DFT results

* tetragonal Ca₄MgGa₃ in P4/mmm, tetragonal, Al(Ga) center (site 1 of 3), 1 in every 12 substituted: MACE-MPA-0 (machine-learned potential) substitution energy E_sub 0.53 eV
* hexagonal Y₃CuGeS₇ in P6₃, hexagonal, Cl(S) center (site 2 of 3), 1 in every 28 substituted: r2SCAN+D3(BJ)-ATM substitution energy E_sub 0.65 eV
* tetragonal Ta₂CuAl₅ in P4/mmm, tetragonal, Mn(Cu) center, 1 in every 4 substituted: DFT-PBEsol substitution energy E_sub -0.11 eV
* rhombohedral InGaZnO₄ in R3m, rhombohedral, Ca(Zn) center, 1 in every 4 substituted: DFT (LDA) (remark: doubtful: it includes the strain energy of another functional's geometry) substitution energy E_sub -2.83 eV
* tetragonal TaNb₂Ge₂ in P4/mbm, tetragonal, As(Ge) center, 1 in every 12 substituted: PET-OMAD-S (machine-learned potential) substitution energy E_sub 0.05 eV
* monoclinic Ga₆P₃As₂Sb in Cm, monoclinic, S(As) center (site 2 of 2), 1 in every 6 substituted: DFT (LDA) (remark: doubtful: it includes the strain energy of another functional's geometry) substitution energy E_sub -0.13 eV
* orthorhombic Y₃C in Immm, orthorhombic, Ca(Y) center (site 1 of 2), 1 in every 27 substituted: DFT-r2SCAN substitution energy E_sub 0.56 eV
* orthorhombic YPt₂Ge₂ in Cmme, orthorhombic, Pb(Ge) center (4-fold site), 1 in every 12 substituted: optB88-vdW (remark: doubtful: it includes the strain energy of another functional's geometry) substitution energy E_sub 1.34 eV
* cubic V₆IrNi in Pm-3, cubic, Ru(Ir) center, 1 in every 4 substituted: r2SCAN+rVV10 substitution energy E_sub 0.93 eV
* hexagonal BaTiBi₃ in P6₃/mmc, hexagonal, Rb(Ba) center, 1 in every 6 substituted: BLYP (remark: doubtful: it includes the strain energy of another functional's geometry) substitution energy E_sub 1.34 eV
* hexagonal Zr₃GaN₂ in P6₃/mmc, hexagonal, Al(Ga) center, 1 in every 6 substituted: DFT-PBEsol substitution energy E_sub 0.30 eV
* hexagonal SrZn₅ in P6/mmm, hexagonal, Cu(Zn) center (6-fold site), 1 in every 30 substituted: PET-OMat-S (machine-learned potential) substitution energy E_sub 0.01 eV
* rhombohedral Ca₂Pt₃Sn in R-3m, rhombohedral, Ni(Pt) center, 1 in every 12 substituted: DFT-HSE06 substitution energy E_sub 1.27 eV
* cubic Mg₂SiO₄ in Fd-3m, cubic, Te(Mg) center, 1 in every 8 substituted: PET-OMAD-S (machine-learned potential) substitution energy E_sub 8.05 eV
* Hf3Te2 in I4/mmm, Re substituting for Hf (10-fold site), 1 in 15: rVV10 substitution energy E_sub 0.43 eV
* triclinic Na₂MnP₂O₇ in P-1, triclinic, Cd(Na) center (5-fold site), 1 in every 8 substituted: DFT-r2SCAN substitution energy E_sub 3.68 eV